compound, case, functional, remark, "effective activation Gibbs energy at 25 °C (maximum rise above the lowest preceding minimum, reactants included) [kJ/mol]", base-10 logarithm of the per-bond Eyring rate in s⁻¹ at 25 °C and an etchant concentration of 1 mol L⁻¹
aqueous cleavage of the B-O bond of [B(OH)F2-OSiH3]⁻ (a cluster model of borosilicate glass) by acid hydrolysis with H3O⁺, "1 M etchant, +3 explicit H2O, dissociative route", DLPNO-CCSD(T)/CBS//B3LYP-D4 plus ωB97M-V/SMD solvation, "this method missed its lab check; rough, as its top isn't a saddle", 50.4, 4.0